Calculated properties

- gas-phase abstraction reaction of CoH(PF3)4 with OH to give Co(PF3)4 and H2O: ωB97X-D3(BJ) Co–H bond distance (reacting bond, first reactant) 1.48 Å, first-reactant Mayer bond order for the Co–H bond that undergoes reaction 0.64, q(Co) (Hirshfeld, reactant 1) -0.29 e
- fluorite cerium dioxide, scandium-for-cerium substitution, μ_tot(q = +2) = 3 μB, μ_tot(q = +1) = 2 μB: HSE06 + one-dimensional multiphonon theory (remark: the same atoms are lower as another defect; from an extrapolated curve; such values missed their lab check badly, and real capture can be far faster) direct multiphonon hole capture cross-section at 300 K, charge state +1 1.4e-16 cm², direct multiphonon hole capture cross-section at 150 K, charge state +1 4.6e-17 cm², direct multiphonon hole capture cross-section at 450 K, charge state +1 2.1e-16 cm², hole capture coefficient C_p at 300 K by direct multiphonon capture, initial charge state +1 1.4e-09 cm³/s, activation energy of the hole capture cross section near 300 K for charge state +1 0.03 eV
- gas-phase dissociative ionization e⁻ + AsMe2(OiPr) → AsMe2⁺ + OiPr + 2 e⁻: ωB97M-V//ωB97X-D3(BJ) (remark: not checked against measurements) 0 K thermochemical limit for the reaction 10.87 eV
- β-Si3N4(0001) surface with 6.0 NH2 groups and 6.0 NH groups per nm², etch step (*N)2(*NH)Ti(NH2) + HF(g) → (*N)2(*NH)TiF + NH3(g) (HF replacing NH2; Ti in place of the reacting Si atom), 1.50 nm² supercell: rev-vdW-DF2//r²SCAN+rVV10 (remark: not checked against measurements) energy of the separated products relative to the separated reactants -1.30 eV, energy of reaction from infinitely separated reactants to surface-bound products prior to desorption -1.52 eV, E_des of the gaseous product 0.22 eV
- surface reaction Al(CH3CH(CH2)CH3)3(a) → Al(CH3CH(CH2)CH3)2(a) + CH3CH(CH2)CH3(a) on Al/Ni-terminated NiAl(110) with a preadsorbed CO density of 7.3 nm⁻², 1.64 nm² surface supercell: rev-vdW-DF2 (remark: this method missed its lab check on clean surfaces' barriers; the barrier may be far too high, as the top wasn't joined to the reactant; any barrier to entering the layer is left out; no saddle, as the path falls straight to the products) apparent activation energy along the proposed path, relative to the reactant in the gas phase 0.03 eV
- a-InGaZnO4 (cooling rate 270 K/ps), O atom (neighbours Zn at 1.88 Å (which has 4 O), Zn at 1.97 Å (3 O), Zn at 1.98 Å (4 O), Zn at 2.05 Å (4 O); 2.69 Å from the defect) at an O vacancy holding one H (charge -1; as H on metal; the missing O was bonded to 1 In, 1 Ga and 2 Zn; nearest metals Ga at 1.7 Å, Zn at 1.9 Å, In at 2.1 Å, Zn at 2.2 Å and Zn at 3.4 Å): HSE06 on r²SCAN geometries (remark: such values missed their lab check; a learned potential made the glass; metals trap two of the electrons, and in HSE06 such forms are almost never as stable as charge +1) nuclear quadrupole coupling constant C_Q of ¹⁷O 3.32 MHz, quadrupolar asymmetry 0.17
- diamond cubic silicon, substitutional platinum dopant complexed with a substitutional selenium dopant, μ_tot(q = +1) = 1 μB, μ_tot(q = 0) = 2 μB: r2SCAN (remark: the spin is unsure; such values missed their lab check) relaxation energy in charge state +1, from the equilibrium geometry of charge state 0 0.09 eV, HR factor, q = +1, starting at the q = 0 geometry 4.2, effective mode energy in charge state +1, one-dimensional +1/0 configuration coordinate 21 meV, relaxation energy in charge state 0, from the equilibrium geometry of charge state +1 0.10 eV, HR factor, q = 0, starting at the q = +1 geometry 4.9, effective mode energy in charge state 0, one-dimensional +1/0 configuration coordinate 20 meV
- 4H-silicon carbide [P63mc], niobium-for-silicon substitution, 4H polytype, charge -1, spin 1, on the quasi-cubic site of Si, about C3v symmetry, nucleus: Si with 4 C at 1.85 to 1.91 Å, 3.3 Å from the atom with the most spin, mean of 3 alike: DD-PBE0 on HSE06 geometries N↑ − N↓ in the atom's Voronoi cell 0.019 electrons
- monoclinic zirconium dioxide, aluminum-for-zirconium substitution complexed with a scandium-for-zirconium substitution, charge -1, spin 1/2, about C1 symmetry, nucleus: O with 1 Al at 2.05 Å, 1 Zr at 2.31 Å and 1 Sc at 2.37 Å, with the most spin: r²SCAN on HSE06 geometries (remark: this charge is never the stable one) C_Q(¹⁷O) -13.9 MHz, N↑ − N↓ in the atom's Voronoi cell 0.839 electrons
- elementary step CF2C(O)O* + * → CFC(O)O* + F* on Ir(100): rev-vdW-DF2 (remark: not checked against measurements) reaction energy at infinite separation of the adsorbed species -0.58 eV
- SiHI2 on Si-terminated TaSi2(10-12) with 9.2 Cl atoms per nm² preadsorbed, 1.53 nm² surface supercell: rev-vdW-DF2 (remark: the surface itself rearranges; the layer rearranges into a higher form than its reference, and a lower one may exist; the layer has a lower arrangement that the search missed; may include a further rebuilding of the surface; the layer is metastable) shortest bond from adsorbate Si to surface Si 2.40 Å, d_max(I-Si) within the adsorbate 2.47 Å, Si–H bond length in the adsorbate 1.48 Å
- amorphous In-Ga-Zn oxide (In:Ga:Zn = 4:1:1), Ga atom (bonded to 4 O at 1.82 to 1.89 Å), defect-free, quenched sample 6: LAK on r²SCAN geometries (remark: such values missed their lab check; a learned potential made the glass) ⁷¹Ga quadrupolar coupling constant C_Q -11.8 MHz